DFT results

Within HISS, a Si dangling bond (backed by three Si) near the interface of Al2O3 on Si(001) (0.9 Å into the Si from interface 1, the upper (001) face of Si against Al2O3, total charge 0, reaction: Si-H → bare Si + H on a nearby anion) (remark: one path at one site in one model; the same calculation in HSE06 missed its lab check) is found to have an E_a,fwd of 0.85 eV.
Within HSE06, a normal C-O bond close to the 4H-SiC(1-100)/SiO2 interface (0.4 Å into the amorphous SiO2 from interface 1, total charge 0, reaction: C-O + H2 → C-H + H-O) (remark: one path at one site in one model; may include a change elsewhere in the stack; not checked against measurements) is found to have an E_a,fwd of 2.54 eV, a reverse barrier of 4.16 eV and an energy change of the reaction (products minus reactants) of -1.61 eV.
Within r2SCAN+rVV10, a Si dangling bond (backed by three Si, a centre of the Pb family) near the interface of Si(001) surface covered with SiO2 (0.9 Å into the Si from interface 1, total charge 0, reaction: Si-H + HF → Si-F + H2) (remark: one path at one site in one model; not checked against measurements) is found to have an E_a,fwd of 1.42 eV, a reverse barrier of 2.23 eV and an energy change of the reaction (products minus reactants) of -0.82 eV.
a vacant O site near the interface of SiO2 on the (001) surface of Si0.75Ge0.25 strained to Si (5.7 Å into the amorphous SiO2 from interface 1, total charge 0, reaction: Si-Si + HF → Si-F + H-Si) was studied in r²SCAN (remark: one path at one site in one model; the reactants have a lower arrangement; not checked against measurements), where its E_a,fwd equals 1.21 eV and its energy change of the reaction (products minus reactants) equals -2.55 eV.
a vacant O site near the interface of Al-doped HfO2/SiO2 on Si(001) (0.8 Å into the amorphous SiO2 from interface 2, the first interface of SiO2 with HfO2, total charge 0, reaction: Si-Si + a free H atom → Si• + H-Si, or a bridge of H) was studied in RPBE (remark: one path at one site in one model; may include a change elsewhere in the stack; the start is hardly a minimum; not checked against measurements), where its E_a,fwd equals 0.06 eV and its energy change of the reaction (products minus reactants) equals -0.73 eV.